r2SCAN gives Cd2SiO4 [Fddd] (remark: without LO-TO splitting) a maximum zone-center phonon frequency (no LO-TO splitting) of 936 cm-1.
r2SCAN+rVV10 gives KLiBeF4 [P63] (remark: without LO-TO splitting) a maximum zone-center phonon frequency (no LO-TO splitting) of 878 cm-1.
r2SCAN predicts that Li₂SO₄·H₂O [#4] (remark: without LO-TO splitting) has a maximum zone-center phonon frequency (no LO-TO splitting) of 3643 cm-1.
r2SCAN predicts that Ca₃B₂N₄ [#64] (remark: without LO-TO splitting) has a maximum zone-center phonon frequency (no LO-TO splitting) of 1815 cm-1.
r2SCAN gives thortveitite (Sc₂Si₂O₇) (remark: without LO-TO splitting) a maximum zone-center phonon frequency (no LO-TO splitting) of 1159 cm-1.
r2SCAN gives Sr₃O₄ [#8] (remark: without LO-TO splitting) a maximum zone-center phonon frequency (no LO-TO splitting) of 981 cm-1.
r2SCAN predicts that HgSr₂O₂Cl₂ [#12] (remark: without LO-TO splitting) has a maximum zone-center phonon frequency (no LO-TO splitting) of 597 cm-1.
r2SCAN predicts that TaSmO₄ [#15] (remark: without LO-TO splitting) has a maximum zone-center phonon frequency (no LO-TO splitting) of 818 cm-1.
r2SCAN+rVV10 predicts that CdBiSe₂Cl [#12] (remark: without LO-TO splitting) has a maximum zone-center phonon frequency (no LO-TO splitting) of 210 cm-1.
r2SCAN gives Cs₂Na₃C₂N₇ [#69] (remark: without LO-TO splitting) a maximum zone-center phonon frequency (no LO-TO splitting) of 2155 cm-1.
r2SCAN+rVV10 predicts that aphthitalite (K₃NaS₂O₈) (remark: without LO-TO splitting) has a maximum zone-center phonon frequency (no LO-TO splitting) of 1211 cm-1.
r2SCAN+D4 predicts that VHgO₃ [#2] (remark: without LO-TO splitting) has a maximum zone-center phonon frequency (no LO-TO splitting) of 1001 cm-1.
HSE06 predicts that Hg₂Ge₂O₅ [#5] (remark: without LO-TO splitting) has a maximum zone-center phonon frequency (no LO-TO splitting) of 919 cm-1.
r2SCAN gives HgNa₂O₂ [#139] (remark: without LO-TO splitting) a maximum zone-center phonon frequency (no LO-TO splitting) of 617 cm-1.
r2SCAN+rVV10 predicts that LuTeI [#63] (remark: without LO-TO splitting) has a maximum zone-center phonon frequency (no LO-TO splitting) of 153 cm-1.
HSE06+D3 predicts that TeSeO₄ [#4] (remark: without LO-TO splitting) has a maximum zone-center phonon frequency (no LO-TO splitting) of 961 cm-1.
PBEsol gives NaPF₆ [#182] (remark: without LO-TO splitting) a maximum zone-center phonon frequency (no LO-TO splitting) of 857 cm-1.
r2SCAN+rVV10 predicts that TaTlBr₆ [#15] (remark: without LO-TO splitting) has a maximum zone-center phonon frequency (no LO-TO splitting) of 242 cm-1.
r2SCAN+rVV10 gives Mg₃B₂C₄N₄ [#12] (remark: without LO-TO splitting) a maximum zone-center phonon frequency (no LO-TO splitting) of 1966 cm-1.
r2SCAN predicts that Na2SiO3 [Cmc21] (remark: without LO-TO splitting) has a maximum zone-center phonon frequency (no LO-TO splitting) of 1021 cm-1.
r2SCAN gives BiTlS₂ [#194] (remark: without LO-TO splitting) a maximum zone-center phonon frequency (no LO-TO splitting) of 248 cm-1.
r2SCAN predicts that KMg₄B₃O₉ [#13] (remark: without LO-TO splitting) has a maximum zone-center phonon frequency (no LO-TO splitting) of 1414 cm-1.
r2SCAN+rVV10 gives MoO₃·H₂O [#36] (remark: without LO-TO splitting) a maximum zone-center phonon frequency (no LO-TO splitting) of 3477 cm-1.
r2SCAN+rVV10 predicts that BaZnOS [Cmcm] (remark: without LO-TO splitting) has a maximum zone-center phonon frequency (no LO-TO splitting) of 615 cm-1.
r2SCAN gives wolframite-type MoMgO₄ [#13] (remark: without LO-TO splitting) a maximum zone-center phonon frequency (no LO-TO splitting) of 903 cm-1.
PBEsol predicts that TaReO6 [R3] (remark: without LO-TO splitting) has a maximum zone-center phonon frequency (no LO-TO splitting) of 1042 cm-1.
r2SCAN gives AgCs₃O [#148] (remark: without LO-TO splitting) a maximum zone-center phonon frequency (no LO-TO splitting) of 275 cm-1.
r2SCAN gives ZrHfSr₂O₆ [#11] (remark: without LO-TO splitting) a maximum zone-center phonon frequency (no LO-TO splitting) of 800 cm-1.
r2SCAN+rVV10 gives MgAl2Se2S2 [R-3m] (remark: without LO-TO splitting) a maximum zone-center phonon frequency (no LO-TO splitting) of 584 cm-1.
r2SCAN+D4 predicts that La₂GeI₂ [#166] (remark: without LO-TO splitting) has a maximum zone-center phonon frequency (no LO-TO splitting) of 180 cm-1.
r2SCAN gives WNbTlO₆ [#74] (remark: without LO-TO splitting) a maximum zone-center phonon frequency (no LO-TO splitting) of 961 cm-1.
r2SCAN gives VGaO₄ [#109] (remark: without LO-TO splitting) a maximum zone-center phonon frequency (no LO-TO splitting) of 817 cm-1.